- elementary step H2O* → OH* + H* on F-covered Mo(110) with 10.7 preadsorbed F atoms per nm², cell cross-section 1.12 nm^2: RPBE//rev-vdW-DF2 (remark: the layer has a lower arrangement that the search missed; the barrier may be too high, as the path starts above the reactants' lowest state) activation barrier from the adsorbed reactant 1.02 eV, reverse activation barrier from the separately adsorbed products 1.89 eV, energy of the transition state less that on the clean surface, both relative to the gas 0.35 eV
- cleavage of adsorbed HI into coadsorbed H and I on an Ru(0001) surface with a preexisting I coverage of 5.9 nm⁻², cell cross-section 1.02 nm^2: r²SCAN+rVV10//rev-vdW-DF2 (remark: the same calculation in rev-vdW-DF2 missed its lab check on clean surfaces' barriers; the saddle is mainly another motion than the bond's breaking) activation barrier from the adsorbed reactant 0.21 eV, reverse activation barrier from the separately adsorbed products 1.40 eV
- the reaction AlBrCl2* → AlCl2* + Br* on Al-terminated γ-TiAl(110): r²SCAN+rVV10//rev-vdW-DF2 (remark: the same calculation in rev-vdW-DF2 missed its lab check; the slab's lower magnetic state isn't used) activation barrier from the adsorbed reactant 0.17 eV, energy of the transition state relative to the gas-phase reactant -1.99 eV
- the reaction Co(CO)(NO)* → Co(NO)* + CO* on Co/Si-terminated CoSi(100) precovered with 15.4 Si per nm², 1.17 nm² cell: RPBE//rev-vdW-DF2 (remark: the surface itself rearranges; the layer rearranges into a higher form than its reference, and a lower one may exist) activation barrier from the adsorbed reactant 0.74 eV